Calculated properties

With v2-sregTM, we obtain for Zr3Ni4Si3Ge (Imm2) an average DOS within approximately ±0.4 eV of the Fermi level of 0.410 states/eV per atom.
With DFT-LDA, we obtain for HfRhP (Pnma) an average DOS within approximately ±0.4 eV of the Fermi level of 0.229 states/eV per atom.
Calculations on TiNiPt2AlGa (Pmm2) (ordered Pmm2 structure with 50% unlike-atom pairs) with DFT (PBEsol) yield an average DOS within approximately ±0.4 eV of the Fermi level of 0.658 states/eV per atom and an E_rel (reference: Pmm2 ordering, 0% unlike pairs) of -5.650 meV/atom.
Calculations on Mo4Rh8Co3Ni (Cm) with BEEF-vdW yield an average DOS within approximately ±0.4 eV of the Fermi level of 0.866 states/eV per atom, a degree of spin polarisation around E_F of -5.74 % and a largest atomic spin magnetic moment of 1.077 Bohr magnetons.